Simulation summary

1. Sr2MgPoO6 in C2/m, neutral Po-on-Sr antisite, 30-atom cell, from the pure elements: HSE06 (remark: doubtful: it includes the strain energy of another functional's geometry) E_f 5.4 eV